Simulation summary

Crystal & System & Method & Remark & Result \\
\hline
a-InGaZnO (In:Ga:Zn = 5:1:6) & O atom (neighbours In at 2.09 Å (which has 5 O), In at 2.19 Å (6 O), In at 2.37 Å (6 O), In at 2.45 Å (6 O)), pristine structure from quench run 3, 1 eV line broadening, absolute energy scale set by the measured peak of ZnO & r2SCAN with a full core hole & not checked against measurements; a learned potential made the glass & peak cross-section of the O K-edge absorption (1st of 2 peaks) 1.04 Mb; peak cross-section of the O K-edge absorption (2nd of 2 peaks) 0.84 Mb \\
a-InGaZnO (In:Ga:Zn = 2:1:2) & O atom (neighbours Ga at 1.90 Å (which has 4 O), Zn at 1.97 Å (4 O), Zn at 2.00 Å (4 O), Zn at 2.13 Å (5 O)), pristine structure from quench run 3, 1 eV line broadening, absolute energy scale set by the measured peak of ZnO & LAK with a full core hole on r2SCAN geometries & not checked against measurements; a learned potential made the glass & peak cross-section of the O K-edge absorption (1st of 3 peaks) 1.31 Mb; peak cross-section of the O K-edge absorption (2nd of 3 peaks) 0.88 Mb; peak cross-section of the O K-edge absorption (3rd of 3 peaks) 0.38 Mb \\
InGaZnO$_4$ (amorphous, quench rate = 270 K/ps) & O atom (neighbours Zn at 2.06 Å (which has 5 O), In at 2.10 Å (5 O), In at 2.14 Å (6 O), In at 2.30 Å (7 O)), pristine structure from quench run 4, 1 eV line broadening, absolute energy scale set by the measured peak of ZnO & r2SCAN with a full core hole & not checked against measurements; a learned potential made the glass & peak cross-section of the O K-edge absorption (1st of 3 peaks) 0.99 Mb; peak cross-section of the O K-edge absorption (2nd of 3 peaks) 0.74 Mb; peak cross-section of the O K-edge absorption (3rd of 3 peaks) 0.78 Mb \\
In$_2$O$_3$ (amorphous) & O atom (neighbours In at 2.01 Å (which has 5 O), In at 2.06 Å (5 O), In at 2.12 Å (6 O); 2.94 Å from the defect) at an O vacancy (charge +2; the missing O was bonded to 4 In; nearest metals In at 2.5 Å, In at 2.6 Å, In at 2.6 Å, In at 2.8 Å and In at 3.3 Å), 1 eV broadening, energies calibrated against the measured ZnO peak & LAK with a full core hole on r2SCAN geometries & not checked against measurements; a learned potential made the glass & peak cross-section of the O K-edge absorption (1st of 4 peaks) 1.06 Mb; peak cross-section of the O K-edge absorption (2nd of 4 peaks) 0.65 Mb; peak cross-section of the O K-edge absorption (3rd of 4 peaks) 0.52 Mb; peak cross-section of the O K-edge absorption (4th of 4 peaks) 0.46 Mb \\
amorphous indium gallium oxide with an atomic In:Ga ratio of 3:1 & mean spectrum of 8 random O atoms, pristine structure from quench run 2, 1 eV line broadening, absolute energy scale set by the measured peak of ZnO & LAK with a full core hole on r2SCAN geometries & not checked against measurements; a learned potential made the glass & peak cross-section of the O K-edge absorption (the only peak) 0.95 Mb \\
amorphous In-Ga-Zn oxide (In:Ga:Zn = 1:1:4) & O atom (neighbours Ga at 1.89 Å (which has 4 O), Zn at 1.96 Å (4 O), Zn at 2.04 Å (4 O), Zn at 2.09 Å (5 O); 2.46 Å from the defect) at an O vacancy (charge +2; the missing O was bonded to 1 In and 3 Zn; nearest metals Zn at 2.0 Å, Zn at 2.3 Å, In at 2.4 Å, Zn at 2.6 Å and Zn at 3.3 Å), 1 eV broadening, energy scale calibrated to ZnO's measured peak & r2SCAN with half a core hole & not checked against measurements; a learned potential made the glass & peak cross-section of the O K-edge absorption (1st of 2 peaks) 1.44 Mb; peak cross-section of the O K-edge absorption (2nd of 2 peaks) 0.47 Mb \\
a-InGaZnO (In:Ga:Zn = 4:1:1) & O atom (neighbours Zn at 1.97 Å (which has 4 O), In at 2.17 Å (5 O), In at 2.25 Å (6 O), In at 2.33 Å (6 O)), pristine structure from quench run 1, 1 eV line broadening, absolute energy scale set by the measured peak of ZnO & r2SCAN with half a core hole & not checked against measurements; a learned potential made the glass & peak cross-section of the O K-edge absorption (1st of 3 peaks) 1.14 Mb; peak cross-section of the O K-edge absorption (2nd of 3 peaks) 1.01 Mb; peak cross-section of the O K-edge absorption (3rd of 3 peaks) 0.48 Mb \\
a-InGaZnO (In:Ga:Zn = 1:3:6) & O atom (neighbours Zn at 1.93 Å (which has 4 O), Zn at 2.02 Å (5 O), Zn at 2.05 Å (4 O), In at 2.12 Å (5 O)), pristine structure from quench run 3, 1 eV line broadening, absolute energy scale set by the measured peak of ZnO & r2SCAN with half a core hole & not checked against measurements; a learned potential made the glass & peak cross-section of the O K-edge absorption (1st of 4 peaks) 0.86 Mb; peak cross-section of the O K-edge absorption (2nd of 4 peaks) 0.88 Mb; peak cross-section of the O K-edge absorption (3rd of 4 peaks) 0.88 Mb; peak cross-section of the O K-edge absorption (4th of 4 peaks) 0.88 Mb \\
Ga$_2$O$_3$ (amorphous) & O atom (neighbours Ga at 1.95 Å (which has 3 O), Ga at 1.97 Å (5 O), Ga at 2.00 Å (4 O), Ga at 2.10 Å (5 O); 2.22 Å from the defect) at an O vacancy (charge 0; the missing O was bonded to 3 Ga; nearest metals Ga at 1.6 Å, Ga at 1.6 Å, Ga at 1.9 Å, Ga at 3.4 Å and Ga at 3.5 Å), 1 eV broadening, energies calibrated against the measured ZnO peak & r2SCAN with a full core hole & not checked against measurements; a learned potential made the glass & peak cross-section of the O K-edge absorption (1st of 4 peaks) 1.11 Mb; peak cross-section of the O K-edge absorption (2nd of 4 peaks) 1.06 Mb; peak cross-section of the O K-edge absorption (3rd of 4 peaks) 0.74 Mb; peak cross-section of the O K-edge absorption (4th of 4 peaks) 0.66 Mb \\
amorphous indium gallium oxide with an atomic In:Ga ratio of 1:1 & O atom (neighbours Ga at 1.83 Å (which has 4 O), In at 2.05 Å (5 O), In at 2.19 Å (6 O); 2.9 Å from the defect) at an O vacancy (charge 0; the missing O was bonded to 3 In; nearest metals In at 1.7 Å, In at 1.9 Å, In at 2.6 Å, Ga at 3.4 Å and Ga at 3.5 Å), 1 eV broadening, energies calibrated against the measured ZnO peak & LAK with a full core hole on r2SCAN geometries & not checked against measurements; a learned potential made the glass & peak cross-section of the O K-edge absorption (1st of 4 peaks) 1.02 Mb; peak cross-section of the O K-edge absorption (2nd of 4 peaks) 0.68 Mb; peak cross-section of the O K-edge absorption (3rd of 4 peaks) 0.69 Mb; peak cross-section of the O K-edge absorption (4th of 4 peaks) 0.43 Mb \\
amorphous indium zinc oxide with an atomic In:Zn ratio of 1:3 & O atom (neighbours Zn at 1.99 Å (which has 4 O), Zn at 2.04 Å (5 O), Zn at 2.05 Å (5 O), In at 2.14 Å (5 O); 3.56 Å from the defect) at an O vacancy (charge 0; the missing O was bonded to 2 In and 2 Zn; nearest metals In at 1.7 Å, Zn at 2.3 Å, In at 2.5 Å, Zn at 2.6 Å and Zn at 3.1 Å), 1 eV broadening, energies calibrated against the measured ZnO peak & r2SCAN with a full core hole & not checked against measurements; a learned potential made the glass; it may ionize in a larger cell; includes a lasting rearrangement of the glass & peak cross-section of the O K-edge absorption (the only peak) 1.06 Mb \\
a-InGaZnO (In:Ga:Zn = 2:2:1) & O atom (neighbours Ga at 1.83 Å (which has 4 O), In at 2.24 Å (6 O), In at 2.24 Å (6 O)), pristine structure from quench run 2, 1 eV line broadening, absolute energy scale set by the measured peak of ZnO & LAK with a full core hole on r2SCAN geometries & not checked against measurements; a learned potential made the glass & peak cross-section of the O K-edge absorption (1st of 3 peaks) 1.35 Mb; peak cross-section of the O K-edge absorption (2nd of 3 peaks) 0.68 Mb; peak cross-section of the O K-edge absorption (3rd of 3 peaks) 0.33 Mb \\
amorphous In-Ga-Zn oxide (In:Ga:Zn = 4:2:3) & O atom (of a hydroxyl; neighbours Zn at 1.89 Å (which has 4 O), Zn at 1.93 Å (4 O); H at 0.977 Å; 0.98 Å from the defect) at interstitial H (charge +1; as a hydroxyl; nearest metals Zn at 2.4 Å, Zn at 2.5 Å, Zn at 2.6 Å, In at 2.8 Å and In at 3.6 Å), 1 eV broadening, energy scale calibrated to ZnO's measured peak & r2SCAN with a full core hole & not checked against measurements; a learned potential made the glass; includes a lasting rearrangement of the glass & peak cross-section of the O K-edge absorption (1st of 2 peaks) 1.41 Mb; peak cross-section of the O K-edge absorption (2nd of 2 peaks) 0.48 Mb \\
amorphous In-Ga-Zn oxide (In:Ga:Zn = 5:1:3) & O atom (neighbours In at 1.99 Å (which has 5 O), In at 2.04 Å (6 O), In at 2.11 Å (6 O)), defect-free, quenched sample 4, 1 eV broadening, energy scale calibrated to ZnO's measured peak & LAK with a full core hole on r2SCAN geometries & not checked against measurements; a learned potential made the glass & peak cross-section of the O K-edge absorption (1st of 4 peaks) 0.72 Mb; peak cross-section of the O K-edge absorption (2nd of 4 peaks) 0.86 Mb; peak cross-section of the O K-edge absorption (3rd of 4 peaks) 0.38 Mb; peak cross-section of the O K-edge absorption (4th of 4 peaks) 0.40 Mb \\
a-InGaZnO (In:Ga:Zn = 3:1:1) & O atom (neighbours Ga at 1.86 Å (which has 4 O), In at 2.12 Å (5 O), In at 2.37 Å (6 O); 2.2 Å from the defect) at an O vacancy (charge +2; the missing O was bonded to 2 In and 1 Ga; nearest metals Ga at 1.9 Å, In at 2.2 Å, In at 2.2 Å, In at 3.4 Å and In at 3.8 Å), 1 eV broadening, energies calibrated against the measured ZnO peak & r2SCAN with a full core hole & not checked against measurements; a learned potential made the glass; includes a lasting rearrangement of the glass & peak cross-section of the O K-edge absorption (1st of 3 peaks) 1.30 Mb; peak cross-section of the O K-edge absorption (2nd of 3 peaks) 0.48 Mb; peak cross-section of the O K-edge absorption (3rd of 3 peaks) 0.44 Mb \\
a-InGaZnO (In:Ga:Zn = 10:1:1) & O atom (neighbours In at 2.06 Å (which has 4 O), In at 2.20 Å (6 O), In at 2.20 Å (6 O), In at 2.42 Å (5 O); 2.83 Å from the defect) at an O vacancy (charge 0; the missing O was bonded to 2 In and 1 Ga; nearest metals Ga at 1.8 Å, In at 2.1 Å, In at 2.6 Å, In at 3.1 Å and In at 3.2 Å), 1 eV broadening, energies calibrated against the measured ZnO peak & r2SCAN with a full core hole & not checked against measurements; a learned potential made the glass; it may ionize in a larger cell & peak cross-section of the O K-edge absorption (1st of 3 peaks) 1.26 Mb; peak cross-section of the O K-edge absorption (2nd of 3 peaks) 0.57 Mb; peak cross-section of the O K-edge absorption (3rd of 3 peaks) 0.50 Mb \\
a-InGaZnO (In:Ga:Zn = 1:1:2) & O atom (neighbours Ga at 1.88 Å (which has 4 O), In at 2.06 Å (5 O), In at 2.19 Å (6 O)), pristine structure from quench run 2, 1 eV line broadening, absolute energy scale set by the measured peak of ZnO & r2SCAN with a full core hole & not checked against measurements; a learned potential made the glass & peak cross-section of the O K-edge absorption (1st of 2 peaks) 1.15 Mb; peak cross-section of the O K-edge absorption (2nd of 2 peaks) 0.82 Mb \\
a-InGaZnO (In:Ga:Zn = 1:2:1) & O atom (neighbours Ga at 1.90 Å (which has 4 O), Zn at 1.90 Å (4 O), In at 2.10 Å (6 O), In at 2.47 Å (6 O)), pristine structure from quench run 3, 1 eV line broadening, absolute energy scale set by the measured peak of ZnO & r2SCAN with half a core hole & not checked against measurements; a learned potential made the glass & peak cross-section of the O K-edge absorption (1st of 2 peaks) 1.06 Mb; peak cross-section of the O K-edge absorption (2nd of 2 peaks) 1.23 Mb \\
amorphous indium zinc oxide with an atomic In:Zn ratio of 1:1 & O atom (of a hydroxyl; neighbours Zn at 1.96 Å (which has 5 O), Zn at 2.05 Å (4 O), In at 2.25 Å (5 O); H at 0.976 Å; 0.98 Å from the defect) at interstitial H (charge +1; as a hydroxyl; nearest metals Zn at 2.3 Å, Zn at 2.5 Å, In at 2.7 Å, Zn at 2.7 Å and In at 2.9 Å), 1 eV broadening, energies calibrated against the measured ZnO peak & LAK with a full core hole on r2SCAN geometries & not checked against measurements; a learned potential made the glass; includes a lasting rearrangement of the glass & peak cross-section of the O K-edge absorption (1st of 2 peaks) 1.36 Mb; peak cross-section of the O K-edge absorption (2nd of 2 peaks) 0.45 Mb \\
amorphous In-Ga-Zn oxide (In:Ga:Zn = 2:1:1) & O atom (neighbours Zn at 1.96 Å (which has 4 O), In at 2.09 Å (6 O), In at 2.10 Å (6 O)), defect-free, quenched sample 2, 1 eV broadening, energy scale calibrated to ZnO's measured peak & LAK with a full core hole on r2SCAN geometries & not checked against measurements; a learned potential made the glass & peak cross-section of the O K-edge absorption (1st of 3 peaks) 0.99 Mb; peak cross-section of the O K-edge absorption (2nd of 3 peaks) 0.95 Mb; peak cross-section of the O K-edge absorption (3rd of 3 peaks) 0.35 Mb \\
a-InGaZnO (In:Ga:Zn = 3:1:2) & O atom (neighbours Ga at 1.84 Å (which has 4 O), Zn at 1.94 Å (4 O), In at 2.13 Å (6 O)), pristine structure from quench run 2, 1 eV line broadening, absolute energy scale set by the measured peak of ZnO & r2SCAN with half a core hole & not checked against measurements; a learned potential made the glass & peak cross-section of the O K-edge absorption (1st of 3 peaks) 1.13 Mb; peak cross-section of the O K-edge absorption (2nd of 3 peaks) 1.03 Mb; peak cross-section of the O K-edge absorption (3rd of 3 peaks) 0.81 Mb \\
amorphous In-Ga-Zn oxide (In:Ga:Zn = 1:3:2) & O atom (neighbours Ga at 1.85 Å (which has 4 O), Ga at 1.85 Å (4 O), Zn at 2.06 Å (4 O)), defect-free, quenched sample 4, 1 eV broadening, energy scale calibrated to ZnO's measured peak & r2SCAN with half a core hole & not checked against measurements; a learned potential made the glass & peak cross-section of the O K-edge absorption (1st of 3 peaks) 1.00 Mb; peak cross-section of the O K-edge absorption (2nd of 3 peaks) 1.17 Mb; peak cross-section of the O K-edge absorption (3rd of 3 peaks) 0.48 Mb \\